First-principles data

[DFT-r2SCAN] NbS2, sheet, on the lattice of NbSe2: work function φ = 6.25 eV
[DFT-PBEsol] NbW2S3Se3, sheet (remark: doubtful): work function φ = 5.81 eV
[DFT-PBEsol] HgGeTe₂, sheet (remark: doubtful): work function φ = 5.04 eV
[DFT (LDA)] BiInTe3, sheet: work function φ = 5.58 eV
[DFT-PBE] HfVSe4, sheet: work function φ = 5.31 eV
[AM05] TaNbS₂Se₂, sheet, -0.8% biaxial strain in its plane: work function φ = 4.91 eV
[DFT-PBE] Hf3VSe8, sheet (remark: doubtful): work function φ = 5.18 eV
[revPBE] WVS₄, sheet: work function φ = 5.76 eV